{"formula": "Pt3Ge", "sg": "I4/mcm", "xc": "r2SCAN", "elongation of the equilibrium shape": 1.08, "flatness of the equilibrium shape": 1, "share of the equilibrium shape on its main form of face [%]": 49, "mean surface energy of the equilibrium shape [J/m²]": 1.418, "formation energy of a 5 nm particle [eV per atom]": -0.137, "sphericity of the equilibrium shape": 0.95}
{"formula": "Ta2Nb3", "sg": "Fmmm", "case": "interstitial N", "xc": "r2SCAN", "binding energy of one added N atom [eV]": 2.96, "volume that one added N atom takes up [Å³]": 7.3, "change of the cell's net moment with one N atom added [μB]": 0.00}
{"formula": "monoclinic InIrO₄ (indium iridium oxide)", "sg": "P2/c, monoclinic", "case": "(100)-oriented surface", "xc": "r2SCAN", "surface energy [J/m²]": 1.18}
{"formula": "monoclinic Sr-Ir-Zn compound Sr₄IrZn₃", "sg": "Pm, monoclinic", "case": "(101̄)-oriented surface", "xc": "r2SCAN", "surface energy [J/m²]": 0.56}